DFT results

AlSbTi4 (C2/m), (110) slab, t_film = 3.4 Å | DFT-HSE06 (remark: doubtful: it includes the strain energy of another functional's geometry) | surface energy 2.02 J/m²
Ge4InLa4Sn (P4/m) | SevenNet-l3i5 (machine-learned potential) | volume 26.6 Å³ per atom
NbTeBr3 (P2/c), neutral Br vacancy (site 1 of 3), 40-atom cell | rVV10 | net spin moment of the cell 1 μB | largest spin moment on one atom 0.442 μB
Sr3NbAl2O9 (P-3m1) | DFT-r2SCAN | density of states within about 0.4 eV of the Fermi level 0.344 states/eV per atom